First-principles data

formula & space group & functional & mass that the first step gives off as S [%] \\
\hline
In$_{3}$GaS$_{4}$ & P-6m2, hexagonal & r²SCAN & 17.7 \\
K$_{2}$TiS$_{3}$ & C2/m, monoclinic & r²SCAN & 14.4 \\
K$_{2}$CaSc$_{2}$S$_{5}$ & R3m, rhombohedral & r2SCAN+rVV10 & 17.4 \\
NaInAl$_{2}$S$_{4}$ & P4/mcc, tetragonal & r²SCAN & 5.0 \\
RbLa$_{2}$AsS$_{2}$ & P-3m1, trigonal & r2SCAN+rVV10 & 1.9 \\
K2NbS3 & C2/m & r²SCAN & 6.0 \\
K$_{2}$SnS$_{2}$ & P2$_{1}$/m, monoclinic & r2SCAN+rVV10 & 6.1 \\